Simulation summary

DFT (PBEsol) predicts that a neutral missing Ga atom (14-fold site) in CaNi4Ga8 (C2/m, No. 12) (26-atom supercell) has a D(E) averaged from about 0.4 eV below to about 0.4 eV above EF of 0.416 states/eV per atom. HSE06 hybrid DFT predicts that a Ni-on-Cu substitution in La8CoCu2 (C2/m, No. 12) (substitution level 1/6) has an energy of substitution of -0.33 eV. r2SCAN meta-GGA gives Cd3Hg3S5Se (P1, No. 1) a computed largest Eg near the Fermi energy of 0.484 eV and a computed E_gap (HOMO-LUMO) of 0.484 eV. EAM (force field) gives CoNiCuAl2 (P3m1) a volume per atom of 14.9 Å³ per atom. DFT (PBEsol) gives a neutral Zn vacancy (site 1 of 3) in Sr5Zn6 (Cmmm) (33-atom cell, Sr-rich) a formation energy E_f of 0.30 eV. HSE06 hybrid DFT predicts that an I-on-Te substitution in LuAgTe2 (P-3m1, No. 164) (substitution level 1/18) has a computed largest Eg near the Fermi energy of 1.368 eV and a computed E_gap (HOMO-LUMO) of 0.000 eV. r2SCAN meta-GGA predicts that Sr2Ir3Rh (R-3m, No. 166) has a lattice parameter a of 5.384 angstrom and a c of 13.61 angstrom. OFR2 predicts that rhombohedral DyOF has a magnetic moment of 1.67 μ_B/atom.